First-principles data

According to r2SCAN+U and HSE06, Ni1 O4 Ti1 Zn1 (space group Imma) has a position of the strongest infrared absorption band of 272 cm^-1, an intensity of the strongest infrared line of 1773 km/mol, a sum of IR intensities of 6725 km/mol and a highest longitudinal-optic (LO) polar mode frequency of 756 cm^-1.
According to r2SCAN+rVV10 and HSE06, CuC4N2H4Cl2 (space group C2/m) has a position of the strongest infrared absorption band of 1433 cm^-1, an intensity of the strongest infrared line of 310 km/mol, a sum of IR intensities of 1225 km/mol and a highest longitudinal-optic (LO) polar mode frequency of 3226 cm^-1.
According to r2SCAN+U and HSE06, α-BaV2(P2O7)2 has a position of the strongest infrared absorption band of 1094 cm^-1, an intensity of the strongest infrared line of 2131 km/mol, a sum of IR intensities of 19133 km/mol and a highest longitudinal-optic (LO) polar mode frequency of 1242 cm^-1.
According to r2SCAN and HSE06, Cu1 Ge1 O3 (space group P2_1/c) has a position of the strongest infrared absorption band of 546 cm^-1, an intensity of the strongest infrared line of 708 km/mol, a sum of IR intensities of 3134 km/mol and a highest longitudinal-optic (LO) polar mode frequency of 816 cm^-1.
According to r2SCAN+U+rVV10 and HSE06, O7 V3 (space group Pmmn) has a position of the strongest infrared absorption band of 589 cm^-1, an intensity of the strongest infrared line of 3447 km/mol, a sum of IR intensities of 11599 km/mol and a highest longitudinal-optic (LO) polar mode frequency of 1112 cm^-1.
According to DFT (r2SCAN), Al2 As2 Ca1 (space group R-3m) has a position of the strongest infrared absorption band of 285 cm^-1, an intensity of the strongest infrared line of 1137 km/mol, a sum of IR intensities of 1844 km/mol and a highest longitudinal-optic (LO) polar mode frequency of 329 cm^-1.
According to r2SCAN and HSE06, Gd1 Nb1 O4 (space group I4_1/a) has a position of the strongest infrared absorption band of 642 cm^-1, an intensity of the strongest infrared line of 3190 km/mol, a sum of IR intensities of 6434 km/mol and a highest longitudinal-optic (LO) polar mode frequency of 840 cm^-1.
At the r2SCAN+rVV10 and r2SCAN level, BaS3 (space group P-421m) shows a position of the strongest infrared absorption band of 100 cm^-1, an intensity of the strongest infrared line of 143 km/mol, a sum of IR intensities of 694 km/mol and a highest longitudinal-optic (LO) polar mode frequency of 473 cm^-1.
At the r2SCAN and HSE06 level, MgCrN2 (space group P63/mmc) shows a position of the strongest infrared absorption band of 433 cm^-1, an intensity of the strongest infrared line of 454 km/mol, a sum of IR intensities of 1417 km/mol and a highest longitudinal-optic (LO) polar mode frequency of 791 cm^-1.
According to r2SCAN+U and HSE06, Ce1 F7 Zr1 (space group P2_1) has a position of the strongest infrared absorption band of 479 cm^-1, an intensity of the strongest infrared line of 830 km/mol, a sum of IR intensities of 3854 km/mol and a highest longitudinal-optic (LO) polar mode frequency of 625 cm^-1.
At the DFT (r2SCAN) level, Ca2 Hf3 O8 (space group C2/m) shows a position of the strongest infrared absorption band of 294 cm^-1, an intensity of the strongest infrared line of 2718 km/mol, a sum of IR intensities of 11009 km/mol and a highest longitudinal-optic (LO) polar mode frequency of 674 cm^-1.
According to DFT (r2SCAN), Lu1 O6 Y3 (space group C2) has a position of the strongest infrared absorption band of 367 cm^-1, an intensity of the strongest infrared line of 1012 km/mol, a sum of IR intensities of 8143 km/mol and a highest longitudinal-optic (LO) polar mode frequency of 622 cm^-1.
According to r2SCAN+rVV10 and r2SCAN, S9 Sb8 Se3 (space group P-1) has a position of the strongest infrared absorption band of 95 cm^-1, an intensity of the strongest infrared line of 2614 km/mol, a sum of IR intensities of 14941 km/mol and a highest longitudinal-optic (LO) polar mode frequency of 336 cm^-1.
At the r2SCAN+rVV10 and r2SCAN level, Ba2Hf3S8 (space group C2/m) shows a position of the strongest infrared absorption band of 159 cm^-1, an intensity of the strongest infrared line of 2014 km/mol, a sum of IR intensities of 7014 km/mol and a highest longitudinal-optic (LO) polar mode frequency of 357 cm^-1.
At the r2SCAN+U and HSE06 level, Mo3 Ni2 O8 (space group P6_3mc) shows a position of the strongest infrared absorption band of 486 cm^-1, an intensity of the strongest infrared line of 2038 km/mol, a sum of IR intensities of 8786 km/mol and a highest longitudinal-optic (LO) polar mode frequency of 838 cm^-1.
According to DFT (r2SCAN), Ru3 Sb2 Zr2 (space group R3m) has a position of the strongest infrared absorption band of 202 cm^-1, an intensity of the strongest infrared line of 2243 km/mol, a sum of IR intensities of 5850 km/mol and a highest longitudinal-optic (LO) polar mode frequency of 271 cm^-1.
According to r2SCAN+rVV10 and r2SCAN, Cd1 In1 P1 Se1 (space group R3m) has a position of the strongest infrared absorption band of 307 cm^-1, an intensity of the strongest infrared line of 550 km/mol, a sum of IR intensities of 1089 km/mol and a highest longitudinal-optic (LO) polar mode frequency of 333 cm^-1.
According to DFT (r2SCAN), Al1 In1 La2 O6 (space group P2_1/c) has a position of the strongest infrared absorption band of 430 cm^-1, an intensity of the strongest infrared line of 995 km/mol, a sum of IR intensities of 8875 km/mol and a highest longitudinal-optic (LO) polar mode frequency of 671 cm^-1.
At the r2SCAN+rVV10 and r2SCAN level, NaClO2·3H2O (space group P-1) shows a position of the strongest infrared absorption band of 3333 cm^-1, an intensity of the strongest infrared line of 1557 km/mol, a sum of IR intensities of 9335 km/mol and a highest longitudinal-optic (LO) polar mode frequency of 3641 cm^-1.
At the r2SCAN and HSE06 level, Ba2 F2 Fe2 O1 Se2 (space group I4/mmm) shows a position of the strongest infrared absorption band of 337 cm^-1, an intensity of the strongest infrared line of 1632 km/mol, a sum of IR intensities of 3972 km/mol and a highest longitudinal-optic (LO) polar mode frequency of 423 cm^-1.
According to DFT (r2SCAN), CaSc2O4 (space group Pnma) has a position of the strongest infrared absorption band of 303 cm^-1, an intensity of the strongest infrared line of 2242 km/mol, a sum of IR intensities of 7049 km/mol and a highest longitudinal-optic (LO) polar mode frequency of 716 cm^-1.
At the DFT (r2SCAN) level, Ru3 Sb2 Ti2 (space group R3m) shows a position of the strongest infrared absorption band of 231 cm^-1, an intensity of the strongest infrared line of 3393 km/mol, a sum of IR intensities of 7524 km/mol and a highest longitudinal-optic (LO) polar mode frequency of 308 cm^-1.
At the DFT (r2SCAN) level, Hf2Pt2AlSb (space group I-42d) shows a position of the strongest infrared absorption band of 166 cm^-1, an intensity of the strongest infrared line of 387 km/mol, a sum of IR intensities of 1004 km/mol and a highest longitudinal-optic (LO) polar mode frequency of 292 cm^-1.
At the DFT (r2SCAN) level, O1 Se1 Zr1 (space group P2_13) shows a position of the strongest infrared absorption band of 452 cm^-1, an intensity of the strongest infrared line of 1986 km/mol, a sum of IR intensities of 3072 km/mol and a highest longitudinal-optic (LO) polar mode frequency of 571 cm^-1.